{"compound": "boron diffusion along the coincidence-site-lattice interface between rhodium (111) and nitrogen-terminated TiN(111)", "system": "near-coincidence 16:13 cell, rotated through 13.9°, TiN layer under -0.4% and -0.4% in-plane strain", "method": "RPBE", "remark": "the same calculation in r2SCAN missed its lab check; an idealized interface", "Q = E_f + E_m along [-101] (E_f = 0 if no defect must form) [eV]": 1.12, "Q = E_f + E_m along [1-21] (E_f = 0 if no defect must form) [eV]": 1.12, "activation energy difference relative to bulk diffusion, along the easiest direction [eV]": -0.92, "E_a,gb(min) − E_a,bulk + ΔE_seg [eV]": -1.10}
{"compound": "Ta diffusion along the Σ5 (310)[001] symmetric tilt grain boundary in bcc Mo", "method": "RPBE", "remark": "the same calculation in r2SCAN missed its lab check; may depend on the cell's width", "Q = E_f + E_m along [001] (E_f = 0 if no defect must form) [eV]": 3.03, "activation energy difference relative to bulk diffusion, along the easiest direction [eV]": -0.99, "E_a,gb(min) − E_a,bulk + ΔE_seg [eV]": -0.96}